| Formula | Symmetry | Theory | ΔHf [eV/atom] |
|---|---|---|---|
| InAl2 | R-3m | r2SCAN+SOC | 0.26 |